DFT results

| Compound | System | Functional | Remark | Result |
|---|---|---|---|---|
| bare Cu(100) | ordered monolayer of the phosphonic acid C11H26NO3P (R-PO(OH)2 → RPO3H* + ½ H2, R = 11-aminoundecyl) | r²SCAN+rVV10 on rev-vdW-DF2 geometries | this kind of calculation missed its lab check; at one density or more, a proton has passed between the heads, so the equation gives their average form | surface coverage that minimizes the energy per molecule (out of 3.94, 4.51 and 5.26) 4.51 molecules/nm² |
| Al$_2$O$_3$(1$\bar{1}$02) (α phase, clean surface) | ordered monolayer of the phosphonic acid C10H6F17O3P (R-PO(OH)2 → RPO3H* + H*, R = 1H,1H,2H,2H-perfluorodecyl, H* on a surface anion) | rev-vdW-DF2 | this kind of calculation missed its lab check; at one density or more, protons moved, so the layer isn't quite the equation's product | surface coverage that minimizes the energy per molecule (out of 2.05, 2.74 and 3.08) 2.74 molecules/nm² |
| adsorbate-free rutile-type GeO$_2$(110) | ordered monolayer of the carboxylic acid C11H5F17O2 (R-COOH → RCOO* + H*, R = 1H,1H,2H,2H-perfluorodecyl, H* on a surface anion) | rev-vdW-DF2 | this kind of calculation missed its lab check; sensitive to the slab's thickness | surface coverage that minimizes the energy per molecule (out of 2.24, 2.8 and 3.74) 2.24 molecules/nm² |
| bare Ta(110) | ordered monolayer of the amine C4H11N (R-NH2 → RNH2*, R = butyl) | rev-vdW-DF2 | this kind of calculation missed its lab check | surface coverage that minimizes the energy per molecule (out of 3.72, 4.35 and 5.21) 3.72 molecules/nm² |
| clean rhodium (111) surface | ordered monolayer of the carboxylic acid C3H6O2 (R-COOH → RCOO* + ½ H2, R = ethyl) | r²SCAN+rVV10 on rev-vdW-DF2 geometries | this kind of calculation missed its lab check | surface coverage that minimizes the energy per molecule (out of 4.02, 4.6 and 5.36) 4.60 molecules/nm² |
| bare Ni(111) | ordered monolayer of the phosphonic acid C12H27O3P (R-PO(OH)2 → RPO3* + H2, R = dodecyl) | r²SCAN+rVV10 on rev-vdW-DF2 geometries | this kind of calculation missed its lab check | surface coverage that minimizes the energy per molecule (out of 3.21, 3.85 and 4.81) 4.81 molecules/nm² |
| clean iridium (111) surface | ordered monolayer of the carboxylic acid C7H6O2 (R-COOH → RCOO* + ½ H2, R = phenyl) | rev-vdW-DF2 | this kind of calculation missed its lab check | surface coverage that minimizes the energy per molecule (out of 3.93, 4.49 and 5.24) 3.93 molecules/nm² |
| bare (100)-oriented MgO surface | ordered monolayer of the sulfonic acid C12H26O3S (R-SO3H → RSO3* + H*, R = dodecyl, H* on a surface anion) | BEEF-vdW on rev-vdW-DF2 geometries | this kind of calculation missed its lab check | surface coverage that minimizes the energy per molecule (out of 3.25, 3.79 and 4.55) 3.25 molecules/nm² |
| bare ($\bar{1}$11) surface of the monoclinic polymorph of ZrO$_2$ | ordered monolayer of the phosphonic acid C6H6F9O3P (R-PO(OH)2 → RPO3H* + H*, R = 1H,1H,2H,2H-perfluorohexyl, H* on a surface anion) | r²SCAN+rVV10 on rev-vdW-DF2 geometries | this kind of calculation missed its lab check; at one density or more, protons moved, so the layer isn't quite the equation's product | surface density that minimises the energy per molecule, of the two values 2.25 and 3.38 2.25 molecules/nm² |
| bare Al(111) | ordered monolayer of the carboxylic acid C9H18O2 (R-COOH → RCOO* + ½ H2, R = octyl) | r²SCAN+rVV10 on rev-vdW-DF2 geometries | this kind of calculation missed its lab check | surface coverage that minimizes the energy per molecule (out of 3.63, 4.15 and 4.84) 3.63 molecules/nm² |
| bare (100)-oriented TiC surface | ordered monolayer of the thiol C8H18S (R-SH → RS* + ½ H2, R = octyl) | BEEF-vdW on rev-vdW-DF2 geometries | this kind of calculation missed its lab check | surface coverage that minimizes the energy per molecule (out of 3.57, 4.29 and 5.36) 3.57 molecules/nm² |
| clean cobalt (0001) surface | ordered monolayer of the phosphonic acid C11H26NO3P (R-PO(OH)2 → RPO3H* + ½ H2, R = 11-aminoundecyl) | optB88-vdW on rev-vdW-DF2 geometries | this kind of calculation missed its lab check | surface coverage that minimizes the energy per molecule (out of 3.17, 3.81 and 4.76) 4.76 molecules/nm² |